First-principles data

Crystal  Symmetry  Functional  Remark  Highest zone-center phonon [cm⁻¹]  expt.
BaNdO4B  Amm2, #38  DFT (r2SCAN)  without LO-TO splitting  1365  -
ordered SbSeI0.5Cl0.5  Pmn2_1, #31  r2SCAN+rVV10  without LO-TO splitting  225  -
RbAgTa2O6  R3m  DFT (r2SCAN)  without LO-TO splitting  921  -
Rb3NbO4  Pmn21  DFT (r2SCAN)  without LO-TO splitting  812  -
Ga2C3N6  R-3c, #167  DFT (r2SCAN)  without LO-TO splitting  2275  -
KBSe2  C2/c, #15  r2SCAN+rVV10  without LO-TO splitting  699  -
LaSBr  P-62m  DFT (r2SCAN)  without LO-TO splitting  285  -
Nb2O5  P2, #3  hybrid DFT (HSE06)  without LO-TO splitting  908  Nb2O5 (H, P2/m): highest zone-centre phonon 995 cm⁻¹ (298 K)